r2SCAN gives Rh4MoZr5 [P4/mmm, #123] a cell parameter a of 3.331 angstrom, a unit-cell parameter c of 16.07 angstrom, a density ρ of 8.977 g/cc, a mean NN distance of 2.829 angstrom and a minimum nearest-neighbour distance of 2.805 angstrom.

r2SCAN predicts that tantalum-site molybdenum in IrRuTaSc [F-43m, #216] (substitution level 1/8) has a cell parameter a of 6.352 angstrom, a mean dopant–neighbour distance over the 8 closest atoms of 2.826 angstrom and a change in average atomic volume of -0.297 %.

HSE06 gives Si substituting for O in LiNbO3-type ZnSnO3 [R3c] (1 in 24) a cell parameter a of 5.375 angstrom, a unit-cell parameter c of 14.22 angstrom and a change in average atomic volume of 5.395 %.

r2SCAN gives NiCo3Ti2Si4 [C222, #21] a cell parameter a of 5.098 angstrom, a lattice parameter b of 9.686 angstrom, a unit-cell parameter c of 5.096 angstrom, a density ρ of 5.854 g/cc, a mean NN distance of 2.316 angstrom and an avg. distance from Si to its 5 NNs of 2.225 angstrom.